{"compound": "TiPtSi", "space_group": "P-62m", "method": "r²SCAN", "density [g/cm³]": 10.11, "mean distance to the nearest neighbour [Å]": 2.493, "lattice constant a [Å]": 6.387, "lattice constant c [Å]": 3.778, "shortest distance from Pt to another atom [Å]": 2.395}
{"compound": "CdWF6", "space_group": "R-3", "method": "GGA-PBEsol", "density [g/cm³]": 3.736, "mean distance to the nearest neighbour [Å]": 2.055, "lattice constant a [Å]": 5.912, "lattice constant c [Å]": 18.07, "mean distance from the W site to its 6 nearest neighbours [Å]": 1.850}
{"compound": "Pt5CdSi", "space_group": "P4/mmm", "method": "r²SCAN", "density [g/cm³]": 16.69, "mean distance to the nearest neighbour [Å]": 2.543, "lattice constant a [Å]": 3.943, "lattice constant c [Å]": 7.140, "mean distance from the Cd site to its 12 nearest neighbours [Å]": 2.862}
{"compound": "Hf2NbVO8F2", "space_group": "Cm", "system": "under 2 GPa pressure", "method": "r²SCAN", "density [g/cm³]": 5.800, "mean distance to the nearest neighbour [Å]": 1.841, "shortest distance from Hf to its first shell of neighbours [Å]": 2.005, "change in volume [%]": -16.16}
{"compound": "HfGeO4", "space_group": "P21/c", "method": "r²SCAN", "density [g/cm³]": 8.064, "mean distance to the nearest neighbour [Å]": 1.918, "lattice constant a [Å]": 5.497, "lattice constant b [Å]": 4.632, "lattice constant c [Å]": 5.486, "β of the conventional cell [°]": 111.7}
{"compound": "PdFe", "space_group": "Pm-3m", "method": "GGA-PBEsol", "remark": "not the ground state", "density [g/cm³]": 9.930, "mean distance to the nearest neighbour [Å]": 2.602, "lattice constant a [Å]": 3.005, "mean distance from the Pd site to its 8 nearest neighbours [Å]": 2.602}
{"compound": "Mg2HgZnS4", "space_group": "R3m", "system": "R3m order with 30% unlike pairs", "method": "HSE", "density [g/cm³]": 4.039, "mean distance to the nearest neighbour [Å]": 2.428, "lattice constant a [Å]": 4.004, "lattice constant c [Å]": 78.69}
{"compound": "Nb2V3N5", "space_group": "P-6m2", "method": "r²SCAN", "density [g/cm³]": 7.131, "mean distance to the nearest neighbour [Å]": 2.111, "lattice constant a [Å]": 2.834, "lattice constant c [Å]": 13.68, "mean distance from the V site to its 6 nearest neighbours [Å]": 2.089}
{"compound": "Sc2RuPd", "space_group": "Fm-3m", "method": "r²SCAN", "density [g/cm³]": 7.270, "mean distance to the nearest neighbour [Å]": 2.805, "lattice constant a [Å]": 6.477, "mean distance from the Pd site to its 8 nearest neighbours [Å]": 2.805}
{"compound": "Fe5Sn", "space_group": "Cmmm", "method": "GGA-PBEsol", "density [g/cm³]": 8.870, "mean distance to the nearest neighbour [Å]": 2.449, "lattice constant a [Å]": 3.048, "lattice constant b [Å]": 12.03, "lattice constant c [Å]": 4.066, "mean distance from the Sn site to its 8 nearest neighbours [Å]": 2.581}
{"compound": "Ta2Si3", "space_group": "C2/m", "method": "r²SCAN", "density [g/cm³]": 9.899, "mean distance to the nearest neighbour [Å]": 2.578, "lattice constant a [Å]": 8.953, "lattice constant b [Å]": 3.540, "lattice constant c [Å]": 6.311, "β of the conventional cell [°]": 131.5}
{"compound": "Y2CuAl", "space_group": "P4/mmm", "method": "GGA-PBEsol", "density [g/cm³]": 5.196, "mean distance to the nearest neighbour [Å]": 3.005, "lattice constant a [Å]": 3.420, "lattice constant c [Å]": 7.330, "mean distance from the Cu site to its 8 nearest neighbours [Å]": 2.974}